Computed values

HSE06 ΔSCF on r2SCAN geometries gives the H(i)-V(Cd) complex in zinc blende cadmium(II) telluride (space group F-43m) (charge +1, atom: Te with 1 H at 1.67 Å and 3 Cd at 2.90 to 2.92 Å, 1.7 Å from the defect) (remark: such values missed their lab check, which had only other elements) a core-level Te 3d binding-energy shift (relative to the perfect crystal) of 1.15 eV.